Calculated properties

With PBE, we obtain for vacancy-ordered double perovskite rubidium hexachlorotitanate(IV) a calculated minimum direct band gap of 2.188 eV.
Calculations on Ta3NbO10 (P4mm, No. 99) with MACE-MPA-0 (machine-learned potential) yield a formation energy from the elements of -2.84 eV per atom.
With PBEsol, we obtain for Ce2GaSb4As (Cmmm, No. 65) a density of 8.029 g/cm3, a mean NN distance of 3.093 angstrom, a length of lattice vector a of 6.244 angstrom, a b of 19.36 angstrom and a c-axis lattice parameter of 6.239 angstrom.
With MACE-MPA-0 (machine-learned potential), we obtain for BaFe2PBi (I4mm, No. 107) an average volume per atom of 21.3 Å3/atom.
With PBE, we obtain for Sr2TiSnO6 (I4/m, No. 87) (biaxially strained by -2.4% in the (001) plane) an effective mass of electrons of 0.63 m0.
With PBE+D3(BJ), we obtain for K2SrH2I2 (P4/mmm, No. 123) (at 4 gigapascals) a length of lattice vector a of 4.512 angstrom, a c-axis lattice parameter of 9.818 angstrom, a density of 3.503 g/cm3, a mean NN distance of 2.748 angstrom and an average nearest-neighbor distance at the 10-coordinate I site of 3.553 angstrom.
With PBEsol, we obtain for K3Ca2SbO6 (Fddd, No. 70) (applied [001]–[010] shear of +3.38%) (remark: doubtful) a directional harmonic mean hole mass ⟨1/mh*⟩⁻¹ of 2.658 m0.
With LAK, we obtain for Ba2SrTi3O9 (Cmmm, No. 65) (-2.25% strain applied along the [001] axis) (remark: doubtful) a directional harmonic mean hole mass ⟨1/mh*⟩⁻¹ of 1.225 m0.
Calculations on RuNiAg2 (R3m, No. 160) with MACE-MPA-0 (machine-learned potential) yield a lowest q = 0 optical phonon frequency ν_opt (minus sign if imaginary) of 53.27 1/cm.
Calculations on MnFeCo2 (Imm2) (-1.2% biaxial strain in the (001) plane) with PBEsol yield an average volume per atom of 10.9 Å3/atom.
Calculations on GaAlN2 (R-3m, No. 166) (at 12 gigapascals) with PBEsol yield a static εr of 24.0.
With PBE, we obtain for Ag2TaNbO6 (R3) (+2% biaxial strain in the (0001) plane) an average volume per atom of 12.8 Å3/atom.
Calculations on MoReS2Se2 (P3m1, No. 156) with rev-vdW-DF2 yield a density of 7.408 g/cm3, a mean NN distance of 2.449 angstrom, a length of lattice vector a of 3.207 angstrom, a c-axis lattice parameter of 12.69 angstrom and an average nearest-neighbor distance at the 6-coordinate Mo site of 2.471 angstrom.
With r2SCAN, we obtain for WNbCo6 (P4/mmm, No. 123) (biaxially strained by +2.4% in the (001) plane) a N(E) within ~0.2 eV of EF of 0.906 states/eV per atom, a ΔE vs. the undeformed cell of 16.99 meV per atom and a mean biaxial stress (tension positive) of 9.615 GPa.
Calculations on In3PAsSb (Imm2, No. 44) with LDA (remark: without LO-TO splitting) yield a highest-frequency Γ mode without LO–TO splitting of 292 1/cm.
With r2SCAN0, we obtain for Cd2MnZnTe4 (Cm, No. 8) a largest local magnetic moment (spin contribution) of 4.529 Bohr magnetons.
Calculations on Sc5AlN6 (R3, No. 146) (using the Ga5AlN6 cell parameters) with WC yield a calculated E_gap of 3.12 eV.
Calculations on gallium mononitride (GaN) ((0001)-plane biaxial strain: +3.6%, cell clamped out of plane) with r2SCAN yield a ΔE vs. the undeformed cell of 40.77 meV per atom and a mean biaxial stress (tension positive) of 14.81 GPa.
Calculations on AgGaSeTe (Cm) (-0.8% uniaxial strain along [001]) with LDA yield an average volume per atom of 21.9 Å3/atom.
Calculations on Ta3VO10 (Amm2, No. 38) (applied [001]–[100] shear of +1.5%) with PBEsol (remark: doubtful) yield a directional harmonic mean hole mass ⟨1/mh*⟩⁻¹ of 4.333 m0.
With vdW-DF-cx, we obtain for NaYIr5Cu5 (Cmm2, No. 35) (using the NaYIr5Au5 cell parameters) a calculated E_gap of 0.00 eV.
With PBE, we obtain for HfZrN2 (P-6m2, No. 187) (+0.5% strain applied along the [1-100] axis) a length of lattice vector a of 3.184 angstrom, a c-axis lattice parameter of 5.467 angstrom, a density of 10.33 g/cm3, a mean NN distance of 2.280 angstrom, a shortest N nearest-neighbour distance of 2.274 angstrom and a maximum distance from N to its first-shell neighbors of 2.306 angstrom.
Calculations on TaNb3C4 (C2/m, No. 12) with revTPSS yield a N(E) within ~0.2 eV of EF of 0.359 states/eV per atom.
With PBE, we obtain for SrRuO2S (P4/mmm, No. 123) an average volume per atom of 15.6 Å3/atom.
Calculations on cubic perovskite lanthanum aluminium oxide (biaxially strained by +1.6% in the (001) plane) with GW (G0W0 from PBE) yield a calculated E_gap of 4.32 eV. As measured, unstrained LaAlO3 (perovskite) has a band gap of 5.6 eV (d-state bandgap).
Calculations on Mn2PCl (P-6m2, No. 187) with PBE yield a largest local magnetic moment (spin contribution) of 3.571 Bohr magnetons.
Calculations on MnFe2 (C2/m, No. 12) (biaxially strained by +0.75% in the (001) plane) with PBEsol yield an average volume per atom of 10.5 Å3/atom.
Calculations on VSSe (P-6m2) (spins ferromagnetic) with PBE+D3(BJ) yield a N(E) within ~0.2 eV of EF of 0.494 states/eV per atom, a spin polarization around the Fermi energy of -26.87 % and a largest local magnetic moment (spin contribution) of 0.752 Bohr magnetons.
Calculations on LiAuS2 (P1, No. 1) with r2SCAN (remark: doubtful: it includes the strain energy of another functional's geometry) yield a formation energy from the elements of -0.48 eV per atom.
With PBEsol, we obtain for Ca3Ag3As2P (P-6, No. 174) an average volume per atom of 20.1 Å3/atom.
With PBE, we obtain for TiMo2WTe8 (Pmm2, No. 25) a N(E) within ~0.4 eV of EF of 0.403 states/eV per atom.
With PBE, we obtain for CaVS3 (P4mm, No. 99) a formation energy from the elements of -1.10 eV per atom.